Simulation summary

* O interstitial near the Ge(001) interface with HfO₂, 0.5 Å into the Ge from interface 1, the upper (001) face of Ge against HfO2, bonded to 2 Ge at charge +2, bonded to 1 Ge + 1 Hf at charge -2: HSE (remark: one site in one model; includes a wider rearrangement of the stack; not converged with the cell's size; this method missed its lab check) energy of the +2/0 charge transition level above the valence-band maximum of germanium 0.34 eV, separation of the Ge conduction-band bottom from the +2/0 charge-state transition level, E_CBM − ε 0.32 eV, trap energy ET − EV for the +2/0 transition, with respect to the a-HfO₂ valence band 2.23 eV, E_CBM(a-HfO₂) − ε(+2/0) 3.33 eV
* germanium vacancy close to the Ge(001)/Al₂O₃ interface, 0.6 Å into the Ge from interface 1, the upper (001) face of Ge against Al2O3, at a site bonded to 2 Ge + 2 O: r²SCAN (remark: one site in one model; one charge is only metastable; the defect moves or rebonds away from this site; includes a wider rearrangement of the stack; its rebonding leaves an atom further out short of a bond; not converged with the cell's size; the same calculation in HSE06 missed its lab check) energy of the -2/-3 charge transition level above the valence-band maximum of germanium 0.57 eV, energy of the -2/-4 charge transition level above the valence-band maximum of germanium 0.35 eV
* H interstitial near the Ge(110) interface with GeO₂, site in a-GeO₂ at 4.8 Å from interface no. 2, coordinated by 1 O in the +1 state and by 1 O in the -1 state: TASK (remark: one site in one model; one charge is only metastable; the H stays a proton, with its electrons on the stack's own atoms; its depth differs with its charge; the same calculation in HSE06 missed its lab check) energy of the +1/0 charge transition level above the valence-band maximum of germanium 1.06 eV, energy of the +1/-1 charge transition level above the valence-band maximum of germanium 0.77 eV